According to r2SCAN meta-GGA, the jump of one matrix ruthenium atom into an adjacent vacant ruthenium site in Ru$_{2}$Si in Pnma (2.69 Å jump with fractional vector -0.5, 0, -0.08, from the 4c Ru site whose nearest neighbor is Si at 2.45 Å to an equivalent one) (remark: not checked against measurements) has an energy barrier of 1.99 eV.
According to CCSD(T)//ωB97X-D3(BJ), gaseous ScCl3(C2H4) (name: trichloro(ethylene)scandium) (remark: not checked against measurements) has a vertical ionization energy of 11.26 eV, an adiabatic ionization energy (the cation is rearranged) of 10.38 eV, a vertical electron affinity of 0.90 eV, an adiabatic electron affinity of 1.84 eV and an anion vertical detachment energy of 2.59 eV.
According to DFT (PBEsol), a Mn substitutional (Mn$_{Ta}$) in bcc elemental tantalum (remark: this method missed its lab check) has a relaxation volume of -7.3 Å³, a slope of the formation energy with tensile biaxial strain in the (110) plane of 90 meV/% and a slope of the formation energy with tensile strain under uniaxial stress along [100] of 25 meV/%.
At the CCSD(T)//ωB97X-D3(BJ) level, the gas-phase dissociative ionization e⁻ + AlH(NEtMe) → Al(NEtMe) + H⁺ + 2 e⁻ (remark: not checked against measurements) shows a thermochemical threshold energy at 0 K of 15.35 eV.
According to DFT-LDA, sphalerite-structure Al$_{0.75}$Sc$_{0.25}$N:La (12.5 at.% of cations) (stress-free, one quasi-random Al30Sc12La6N48 cell) (remark: not checked against measurements) has an energy relative to the wurtzite phase of 87.0 meV per formula unit.
At the r2SCAN+rVV10 level, the reaction Si-O + HBr → Si-Br + H-O of one molecule with one Si-O bond in porous low-k organosilicate glass (SiCOH) with two methyl groups per three Si atoms (simulated as Si$_{27}$C$_{18}$O$_{45}$H$_{54}$) (at one 1.63 Å bond picked for a low product, with the attacked Si bonded to 3 O and 1 C, and the leaving O to 2 Si at an angle of 151° to the bond) (remark: the glass is a bond-switching model) shows a theoretical gap of the cell at Γ (before the molecule comes) of 6.24 eV, a theoretical gap of the cell at Γ (with the molecule beside it, before it reacts) of 6.12 eV, a theoretical gap of the cell at Γ (at the transition state) of 5.24 eV and a theoretical gap of the cell at Γ (in the product) of 6.14 eV.
According to RPBE//rev-vdW-DF2, the elementary step CO_ads → C$_{ads}$ + O_ads at the Al-terminated RuAl(100) surface has an activation barrier from the adsorbed reactant of 1.00 eV and an energy of the transition state relative to the gas-phase reactant of 0.41 eV.
According to G₀W₀@r2SCAN + r2SCAN relaxation energies, the P interstitial (P$_{i}$) in tetraboron carbide (B$_{4}$C) in Cm (remark: a lower state may be missing; a charge may not be stable; the host's gap may be too narrow; not converged with the cell's size; not checked against measurements) has a transition level above valence band (-1/-3) of 3.65 eV.
According to r2SCAN-D4/SMD//B3LYP-D4, the aqueous reaction SiF3(NHSiH3) + H3PO4 → SiH3(NH2) + SiF3(OP(O)(OH)2) (undissociated molecules at 1 mol/L in pure water, no explicit solvent) (remark: checked against only a few measurements) has a Gibbs energy of reaction at 25 °C of -9.4 kJ/mol.
At the HSE06 hybrid DFT level, Ca substituting for Ti (Ca$_{Ti}$) in anatase titanium(IV) oxide in I4$_{1}$/amd (remark: a further charge may be stable) shows a highest stable charge of 2 e and a lowest stable charge of -2 e.
According to DD-r2SCAN, Ir on Al's site in alpha-Al2O3 in R-3c (net spin 1 μB at charge +1 and 0 μB at charge 0) (remark: such values missed their lab check) has a relaxation energy (charge +1, from the geometry of charge 0) of 1.05 eV, a Huang Rhys factor (charge +1, from the geometry of charge 0) of 12, an effective phonon energy (charge +1, along the +1/0 configuration coordinate) of 83 meV, a relaxation energy (charge 0, from the geometry of charge +1) of 1.05 eV, a Huang Rhys factor (charge 0, from the geometry of charge +1) of 12 and an effective phonon energy (charge 0, along the +1/0 configuration coordinate) of 82 meV.
At the RPBE on r2SCAN+rVV10 geometries level, single Sn atom on suspended h-BN monolayer with a tetravacancy centred on one N whose 6 edge atoms are substituted by O (remark: the same calculation in r2SCAN+rVV10 missed its lab check) shows a binding energy (at its deepest site, against the free atom, positive if bound) of 0.06 eV, an energy relative to the free atom (at the transition state for passing through) of 1.54 eV, an energy relative to an adatom on the pristine sheet (at its deepest site) of -0.02 eV and an energy relative to an adatom on the pristine sheet (at the transition state for passing through) of 1.59 eV.
According to TASK on r2SCAN geometries, antimony-doped silicon (Fd-3m) with a substitutional dopant concentration of 3.9×10²⁰ cm⁻³ (0.781 at.%) (periodic array of neutral dopants, at the undoped r2SCAN lattice, no spin-orbit coupling) (remark: not checked against measurements) has a dopant scattering potential for electrons (rms matrix element times cell volume, between states 0.58 Å⁻¹ apart and 0.04 eV from the band edge) of 16 eV Å³.
According to ωB97M-V/SMD//B3LYP-D4, the aqueous reaction H3PO4 + H6O5Si3 (SMILES O[Si]1(O)O[SiH2]O[SiH2]O1) → Si(OH)2(OP(O)(OH)2)(OSiH2OSiH2OH) (undissociated molecules at 1 mol/L in pure water, no explicit solvent) (remark: checked against only a few measurements) has a Gibbs energy of reaction at 25 °C of 13.6 kJ/mol and an electronic energy of reaction of -41.7 kJ/mol.
According to PBE0-D3(BJ)//ωB97X-D3(BJ), Br atom elimination from InHBr$_{2}$ upon gas-phase electron capture to leave the InHBr⁻ anion (remark: not checked against measurements) has a thermochemical threshold energy at 0 K of 1.20 eV.
According to LAK, orthorhombic platinum monosilicide in Pnma (r2SCAN structure, axes b < a < c) (remark: the lattice has imaginary phonons at 295 K in one or more functionals) has a product ρλ of resistivity and mean free path (constant mean free path, along a) of 15.1 ×10⁻¹⁶ Ω m², a product ρλ of resistivity and mean free path (constant mean free path, along b) of 17.4 ×10⁻¹⁶ Ω m², a product ρλ of resistivity and mean free path (constant mean free path, along c) of 18.7 ×10⁻¹⁶ Ω m² and a product ρλ of resistivity and mean free path (constant mean free path, from the conductivity's mean over directions) of 16.9 ×10⁻¹⁶ Ω m².